crystal; space group; system; method; remark; result
amorphous oxide with a metal composition of In:Ga:Zn = 4:2:3; -; "In atom (with a share of the trapped electrons; neighbours O at 2.13, 2.18, 2.19 and 2.32 Å; nearest metal In at 2.72 Å; 3.2 Å from the defect) at interstitial H (charge -1; as a hydroxyl; nearest metals Zn at 2.4 Å, Ga at 2.5 Å, Zn at 3.0 Å, In at 3.2 Å and Ga at 3.3 Å)"; HSE06 ΔSCF on r2SCAN geometries; "not checked against measurements; a learned potential made the glass; it may ionize in a larger cell; metals trap two of the electrons, and in HSE06 such forms are almost never as stable as charge +1; includes a lasting rearrangement of the glass; without the cell's charged background, about 0.2 eV higher per unit of positive charge"; core-level In 3d binding-energy shift (relative to its element's mean in the defect-free film) -0.50 eV
amorphous InGaZnO4 (cooled at 3 K/ps); -; "In atom (with a share of the trapped electrons; neighbours O at 2.08, 2.26, 2.27 and 2.49 Å; nearest metal Ga at 2.61 Å; 1.78 Å from the defect) at an O vacancy (charge 0; the missing O was bonded to 1 In, 1 Ga and 1 Zn; nearest metals Ga at 1.5 Å, Zn at 1.8 Å, In at 1.8 Å, In at 3.4 Å and Zn at 3.4 Å)"; r2SCAN ΔSCF; "not checked against measurements; a learned potential made the glass"; core-level In 3d binding-energy shift (relative to its element's mean in the defect-free film) -0.15 eV
amorphous oxide with a metal composition of In:Ga:Zn = 4:1:1; -; "In atom (neighbours O at 2.04, 2.05, 2.09, 2.13 and 2.21 Å; nearest metal Ga at 2.99 Å; 3.76 Å from the defect) at an O vacancy (charge +2; the missing O was bonded to 4 In; nearest metals In at 2.2 Å, In at 2.2 Å, In at 2.7 Å, In at 3.4 Å and In at 3.7 Å)"; HSE06 ΔSCF on r2SCAN geometries; "not checked against measurements; a learned potential made the glass; includes a lasting rearrangement of the glass; without the cell's charged background, about 0.2 eV higher per unit of positive charge"; core-level In 3d binding-energy shift (relative to its element's mean in the defect-free film) -0.66 eV
amorphous In-Ga-Zn oxide (In:Ga:Zn = 2:1:3); -; "In atom (with a share of the trapped electrons; neighbours O at 2.09, 2.16, 2.29 and 2.58 Å; nearest metal In at 2.76 Å; 2.74 Å from the defect) at an O vacancy holding one H (charge -1; as H on metal; the missing O was bonded to 1 In and 2 Zn; nearest metals Zn at 1.9 Å, Zn at 2.2 Å, In at 2.4 Å, In at 2.8 Å and Zn at 3.1 Å)"; LAK ΔSCF on r2SCAN geometries; "not checked against measurements; a learned potential made the glass; it may ionize in a larger cell; metals trap two of the electrons, and in HSE06 such forms are almost never as stable as charge +1; without the cell's charged background, about 0.2 eV higher per unit of positive charge"; core-level In 3d binding-energy shift (relative to its element's mean in the defect-free film) -0.29 eV
amorphous In-Ga-Zn oxide (In:Ga:Zn = 3:1:1); -; "In atom (neighbours O at 2.06, 2.10, 2.13 and 2.17 Å; H at 1.85 Å; nearest metal Ga at 3.10 Å; 1.85 Å from the defect) at an O vacancy holding one H (charge +1; as H on metal; the missing O was bonded to 2 In and 1 Zn; nearest metals In at 1.9 Å, In at 2.2 Å, Zn at 3.0 Å, Ga at 3.2 Å and In at 3.7 Å)"; HSE06 ΔSCF on r2SCAN geometries; "not checked against measurements; a learned potential made the glass; includes a lasting rearrangement of the glass; without the cell's charged background, about 0.2 eV higher per unit of positive charge"; core-level In 3d binding-energy shift (relative to its element's mean in the defect-free film) -0.17 eV
bixbyite In2O3; Ia-3; Mg on In's site next to a vacancy of O, charge +1, on the In site with 6 O at 2.13 to 2.23 Å, atom: In with 5 O at 2.09 to 2.15 Å, 2.4 Å from the defect; PBEsol ΔSCF on r2SCAN geometries; such values missed their lab check, which had only other elements; "core-level In 3d binding-energy shift (relative to the same site in the perfect crystal) 0.79 eV; core-level In 3d binding-energy shift (relative to the mean over In's sites in the perfect crystal) 0.75 eV"
amorphous oxide with a metal composition of In:Ga:Zn = 1:1:2; -; "metal with a share of the trapped electrons at an O vacancy holding one H (charge -1; with two electrons trapped on metals)"; HSE06 ΔSCF on r2SCAN geometries; "not checked against measurements; a learned potential made the glass; without the cell's charged background, about 0.2 eV higher per unit of positive charge; most sites may ionize in a larger cell; most sites include a lasting rearrangement of the glass; most sites are probably less stable than at charge +1"; "core-level In 3d binding-energy shift (relative to its element's mean in the defect-free film, mean over 14 sites where that is In) -0.39 eV; core-level In 3d binding-energy shift (relative to its element's mean in the defect-free film, lowest of 14 sites where that is In) -0.81 eV; core-level In 3d binding-energy shift (relative to its element's mean in the defect-free film, highest of 14 sites where that is In) 0.02 eV; core-level In 3d binding-energy shift (relative to its element's mean in the defect-free film, mean over the 3 sites where it's bonded to 3 O) -0.12 eV; core-level In 3d binding-energy shift (relative to its element's mean in the defect-free film, mean over the 9 sites where it's bonded to 4 O) -0.50 eV"
amorphous In-Zn oxide (In:Zn = 2:1); -; random atom, defect-free; r2SCAN ΔSCF; "not checked against measurements; a learned potential made the glass"; "core-level In 3d binding-energy shift (relative to its element's mean in the defect-free film, mean over 4 sites) -0.10 eV; core-level In 3d binding-energy shift (relative to its element's mean in the defect-free film, lowest of 4 sites) -0.26 eV; core-level In 3d binding-energy shift (relative to its element's mean in the defect-free film, highest of 4 sites) 0.04 eV; scatter (1σ) of the core-level In 3d binding-energy shift (over 4 sites) 0.12 eV; core-level O 1s binding-energy shift (relative to its element's mean in the defect-free film, mean over 16 sites) 0.00 eV; core-level O 1s binding-energy shift (relative to its element's mean in the defect-free film, lowest of 16 sites) -0.53 eV"
amorphous oxide with a metal composition of In:Ga:Zn = 3:1:2; -; "In atom (neighbours O at 2.11, 2.11, 2.13, 2.13 and 2.28 Å; nearest metal Zn at 3.02 Å), sample 4, generated by quenching, no defect introduced"; r2SCAN ΔSCF; "not checked against measurements; a learned potential made the glass"; core-level In 3d binding-energy shift (relative to its element's mean in the defect-free film) 0.29 eV
amorphous oxide with a metal composition of In:Ga:Zn = 5:1:3; -; "In atom (with a share of the trapped electrons; neighbours O at 2.09, 2.12 and 2.24 Å; nearest metal In at 2.98 Å; 1.62 Å from the defect) at an O vacancy (charge 0; the missing O was bonded to 2 In, 1 Ga and 1 Zn; nearest metals In at 1.6 Å, In at 2.0 Å, Zn at 2.5 Å, Ga at 2.8 Å and Zn at 3.6 Å)"; HSE06 ΔSCF on r2SCAN geometries; "not checked against measurements; a learned potential made the glass"; core-level In 3d binding-energy shift (relative to its element's mean in the defect-free film) -0.62 eV
amorphous oxide with a metal composition of In:Ga:Zn = 1:1:4; -; "In atom (neighbours O at 2.08, 2.10, 2.14, 2.18 and 2.41 Å; nearest metal Zn at 3.23 Å; 2.12 Å from the defect) at an O vacancy (charge +2; the missing O was bonded to 1 In, 1 Ga and 1 Zn; nearest metals Ga at 1.9 Å, In at 2.1 Å, Zn at 2.3 Å, Zn at 3.2 Å and Zn at 3.3 Å)"; r2SCAN ΔSCF; "not checked against measurements; a learned potential made the glass; includes a lasting rearrangement of the glass; without the cell's charged background, about 0.2 eV higher per unit of positive charge"; core-level In 3d binding-energy shift (relative to its element's mean in the defect-free film) 0.47 eV
a-SiO2/a-InGaZnO4 stack; -; "In atom (bonded to 5 O at 1.98 to 2.24 Å; 2.9 Å from the defect's centre; 0.2 Å into the amorphous SiO2 from the interface) at an O vacancy with added H (charge +1; 0.4 Å into the amorphous SiO2 from the interface) in a stack"; r2SCAN ΔSCF on HSE06 geometries; "atoms' shifts narrowly missed their lab check; one small model of the interface; includes this model's interface dipole"; core-level In 3d binding-energy shift (relative to the mean line inside the amorphous InGaZnO4 without the defect) 0.89 eV
amorphous oxide with a metal composition of In:Ga:Zn = 5:1:6; -; "In atom (neighbours O at 2.13, 2.22, 2.25, 2.26 and 2.31 Å; H at 1.89 Å; nearest metal Zn at 3.15 Å; 1.89 Å from the defect) at interstitial H (charge -1; as H on metal; nearest metals In at 1.9 Å, In at 2.0 Å, In at 2.2 Å, Zn at 2.9 Å and In at 3.5 Å)"; LAK ΔSCF on r2SCAN geometries; "not checked against measurements; a learned potential made the glass; usually not the lowest form at this charge; includes a lasting rearrangement of the glass; without the cell's charged background, about 0.2 eV higher per unit of positive charge"; core-level In 3d binding-energy shift (relative to its element's mean in the defect-free film) 0.14 eV
amorphous oxide with a metal composition of In:Ga:Zn = 3:2:1; -; "In atom (neighbours O at 2.03, 2.08, 2.12, 2.33 and 2.36 Å; nearest metal In at 3.28 Å), sample 1, generated by quenching, no defect introduced"; r2SCAN ΔSCF; "not checked against measurements; a learned potential made the glass"; core-level In 3d binding-energy shift (relative to its element's mean in the defect-free film) 0.28 eV
epitaxial In0.5Ga0.5P on GaAs(001) with no misfit strain relaxation; -; "In atom (bonded to 4 P at 2.53 Å; 2.1 Å into the In0.5Ga0.5P from the interface) in a stack"; PBEsol ΔSCF on HSE06 geometries; "atoms' shifts narrowly missed their lab check; one small model of the interface; the alloy is an ordered stand-in"; "core-level In 3d binding-energy shift (relative to the mean line inside the In0.5Ga0.5P) -0.01 eV; initial-state part of the In 3d shift (relative to the mean line inside the In0.5Ga0.5P) 0.00 eV; final-state (screening) part of the In 3d shift (relative to the mean line inside the In0.5Ga0.5P) -0.01 eV"
a-HfO2/a-InGa3Zn2O8 stack; -; "In atom (bonded to 5 O at 2.04 to 2.19 Å; 3.1 Å from the defect's centre; 3.4 Å into the amorphous InGa3Zn2O8 from the interface) at C on O's site with added H (charge +4; spin moment 1 μB; 1.0 Å into the amorphous InGa3Zn2O8 from the interface) in a stack"; PBEsol ΔSCF on HSE06 geometries; "atoms' shifts narrowly missed their lab check; one small model of the interface; the mean of any spin-split line; includes a wider rearrangement of the stack; atoms move off their sites; a lower structure may be missing"; core-level In 3d binding-energy shift (relative to the mean line inside the amorphous InGa3Zn2O8 without the defect) 0.43 eV
amorphous oxide of In and Zn in the atomic ratio 1:1; -; "In atom (neighbours O at 2.10, 2.12, 2.13, 2.31 and 2.41 Å; H at 1.82 Å; nearest metal Zn at 3.11 Å; 1.82 Å from the defect) at interstitial H (charge -1; as H on metal; nearest metals In at 1.8 Å, In at 2.0 Å, In at 2.9 Å, In at 2.9 Å and In at 3.0 Å)"; LAK ΔSCF on r2SCAN geometries; "not checked against measurements; a learned potential made the glass; usually not the lowest form at this charge; without the cell's charged background, about 0.2 eV higher per unit of positive charge"; core-level In 3d binding-energy shift (relative to its element's mean in the defect-free film) -0.43 eV
amorphous In-Ga-Zn oxide (In:Ga:Zn = 1:4:1); -; "In atom (with a share of the trapped electrons; neighbours O at 2.18, 2.19, 2.23 and 2.34 Å; nearest metal Ga at 2.60 Å; 2.74 Å from the defect) at interstitial H (charge -1; as a hydroxyl; nearest metals Ga at 2.4 Å, Ga at 2.4 Å, Ga at 2.5 Å, In at 2.7 Å and In at 2.9 Å)"; HSE06 ΔSCF on r2SCAN geometries; "not checked against measurements; a learned potential made the glass; metals trap two of the electrons, and in HSE06 such forms are almost never as stable as charge +1; includes a lasting rearrangement of the glass; without the cell's charged background, about 0.2 eV higher per unit of positive charge"; core-level In 3d binding-energy shift (relative to its element's mean in the defect-free film) -0.08 eV
amorphous oxide of In and Ga in the atomic ratio 1:5; -; "In atom (with a share of the trapped electrons; neighbours O at 2.15, 2.21, 2.21 and 2.56 Å; nearest metal Ga at 2.59 Å; 3.85 Å from the defect) at an O vacancy holding one H (charge -1; as H on metal; the missing O was bonded to 3 Ga; nearest metals Ga at 1.8 Å, Ga at 1.9 Å, Ga at 2.2 Å, Ga at 3.3 Å and Ga at 3.9 Å)"; r2SCAN ΔSCF; "not checked against measurements; a learned potential made the glass; metals trap two of the electrons, and in HSE06 such forms are almost never as stable as charge +1; without the cell's charged background, about 0.2 eV higher per unit of positive charge"; core-level In 3d binding-energy shift (relative to its element's mean in the defect-free film) -0.43 eV
amorphous oxide with a metal composition of In:Ga:Zn = 10:1:1; -; "In atom (with a share of the trapped electrons; neighbours O at 2.13, 2.14, 2.35 and 2.55 Å; nearest metal In at 2.91 Å; 5.1 Å from the defect) at an O vacancy holding one H (charge -1; as H on metal; the missing O was bonded to 4 In; nearest metals In at 2.2 Å, In at 2.2 Å, In at 2.2 Å, In at 2.3 Å and In at 3.6 Å)"; LAK ΔSCF on r2SCAN geometries; "not checked against measurements; a learned potential made the glass; it may ionize in a larger cell; metals trap two of the electrons, and in HSE06 such forms are almost never as stable as charge +1; without the cell's charged background, about 0.2 eV higher per unit of positive charge"; core-level In 3d binding-energy shift (relative to its element's mean in the defect-free film) -0.46 eV
a-Al2O3/a-InGaZnO4 stack; -; "In atom (bonded to 5 O at 2.00 to 2.43 Å; 2.1 Å from the defect's centre; 1.1 Å into the amorphous InGaZnO4 from the interface) at an O vacancy (charge +2; 0.4 Å into the amorphous Al2O3 from the interface) in a stack"; PBEsol ΔSCF on HSE06 geometries; "atoms' shifts narrowly missed their lab check; one small model of the interface; includes a wider rearrangement of the stack; atoms move off their sites"; "core-level In 3d binding-energy shift (relative to the mean line inside the amorphous InGaZnO4 without the defect) 0.63 eV; initial-state part of the In 3d shift (relative to the mean line inside the amorphous InGaZnO4 without the defect) 0.53 eV; final-state (screening) part of the In 3d shift (relative to the mean line inside the amorphous InGaZnO4 without the defect) 0.10 eV"
amorphous oxide with a metal composition of In:Ga:Zn = 2:1:2; -; "In atom (neighbours O at 2.06, 2.11, 2.27 and 2.46 Å; H at 1.70 Å; nearest metal Ga at 3.28 Å; 1.7 Å from the defect) at an O vacancy holding one H (charge -1; as H on metal; the missing O was bonded to 3 In and 1 Ga; nearest metals Ga at 1.6 Å, In at 2.2 Å, In at 2.4 Å, In at 2.5 Å and Ga at 3.4 Å)"; r2SCAN ΔSCF; "not checked against measurements; a learned potential made the glass; it may ionize in a larger cell; metals trap two of the electrons, and in HSE06 such forms are almost never as stable as charge +1; includes a lasting rearrangement of the glass; without the cell's charged background, about 0.2 eV higher per unit of positive charge"; core-level In 3d binding-energy shift (relative to its element's mean in the defect-free film) -0.26 eV
amorphous In-Ga-Zn oxide (In:Ga:Zn = 2:2:1); -; "In atom (with a share of the trapped electrons; neighbours O at 2.11, 2.21, 2.27 and 2.27 Å; nearest metal Ga at 2.58 Å; 4.55 Å from the defect) at interstitial H (charge -1; as a hydroxyl; nearest metals Zn at 2.4 Å, Ga at 2.5 Å, In at 2.5 Å, In at 3.0 Å and Ga at 3.2 Å)"; r2SCAN ΔSCF; "not checked against measurements; a learned potential made the glass; it may ionize in a larger cell; metals trap two of the electrons, and in HSE06 such forms are almost never as stable as charge +1; without the cell's charged background, about 0.2 eV higher per unit of positive charge"; core-level In 3d binding-energy shift (relative to its element's mean in the defect-free film) -0.56 eV
rutile tin dioxide; P4_2/mnm, no. 136; antimony-for-tin substitution next to an indium-for-tin substitution, charge 0, atom: In with 6 O at 2.11 to 2.19 Å, part of the defect; HSE06 ΔSCF on r2SCAN geometries; such values missed their lab check, which had only other elements; core-level In 3d binding-energy shift (relative to In on Sn's site at charge -1) 0.53 eV